Simulation summary

Al2Si2Yb (P-3m1, #164), H_i× defect, vs. pure elements, 30 atoms/cell; r²SCAN; defect formation enthalpy ΔH_f: 0.5 eV
HfMnO4(010) (P2/c, #13), 5.1 Å thick film; HISS (remark: not the ground state); maximum spin magnetic moment on a single atom: 2.646 μB
Al2Mo3Ti3(10-10) (R32, #155), 4.1 Å thick film; GGA-PBEsol; WF: 4.0 eV
Ga2SiTe (I-42d, #122); MS-PBEl; electron effective mass: 0.17 m_0
Ag2Cu3 (P4/mmm); HISS; computed E_g: 0.0 eV
As2Nb3P (Imm2, #44); r²SCAN; computed E_g: 0.0 eV
Al3Au2NiSc2Zr (Amm2, #38); PET-OMat-S (machine-learned potential); V/N: 18 A^3/atom
PdNi3 (C2/m), (010) surface, 5.2 Å film; MEAM (force field); γ_surf: 1.8 J/m2
Se2Te (R-3m, #166), two-dimensional (2D) nanosheet, 5L; TPSS; IP: 5.5 eV
CaMoO4 (I41/amd, #141), Nb_Mo defect, site fraction 1/6; r²SCAN; substitution energy E_sub: 1.0 eV
YFeGe (I4/mmm); HSE; D(E) averaged from about 0.2 eV below to about 0.2 eV above E_F: 0.450 states/eV per atom; electron spin polarization in an energy window around E_F: -43.20 %; maximum spin magnetic moment on a single atom: 2.344 μB
Ba3LaO8RuZn (Amm2, #38); HSE; E_f: -2.4 eV/atom
CuHfPd2(100) (Pmmn, #59), 4.5 Å thick film; HSE; WF: 4.5 eV
AlCr5(110) (P4/mmm, #123), 8.1 Å thick film; GGA-PBEsol (remark: doubtful); γ_surf: 3.0 J/m2
Co2MnTa(110) (Fm-3m, #225), 4.2 Å thick film; r2SCAN+rVV10; WF: 4.6 eV
C2Ge3Si3Sn2(100) (I-4m2, #119), 5.6 Å thick film; HSE; computed E_g: 0.0 eV
RbNiInCl6 (P312); DFT-LDA (remark: doubtful); hole effective mass m_h* harmonically averaged over directions: 9.193 m_0
wurtzite-stannite Cu2HgSe4Si, Te_Hg defect, site fraction 1/4; GGA-PBEsol (remark: doubtful); total magnetic moment per cell: 0.416 μB; maximum spin magnetic moment on a single atom: 0.082 μB
Ga4Pt13Y6 (Im-3m, #229), Ir_Pt defect (6-fold site), site fraction 1/26; PET-MAD-S 1.6 (machine-learned potential); substitution energy E_sub: 1.1 eV
In6GaP7 (P1); BLYP+D3(BJ); computed largest gap near E_F: 0.759 eV; computed HOMO-LUMO gap: 0.759 eV
Br6CrCs2K (Fm-3m, #225); r²SCAN (remark: doubtful); hole effective mass m_h* harmonically averaged over directions: 1.681 m_0
In2NbS6Ta2 (C2, #5), P_S defect, site fraction 1/18; GGA-PBEsol; D(E) averaged from about 0.4 eV below to about 0.4 eV above E_F: 0.342 states/eV per atom
BaPtTi (P4/nmm, #129), Ni_Pt defect, site fraction 1/8; r²SCAN; cell parameter a: 4.506 angstrom; c lattice constant: 7.952 angstrom; mean dopant–neighbour distance over the 4 closest atoms: 2.428 angstrom; per-atom volume change ΔV/V_0: 1.589 %
fergusonite LuO4Ta (C2/c, #15); DD-RSH-CAM; computed largest gap near E_F: 7.079 eV; computed HOMO-LUMO gap: 7.079 eV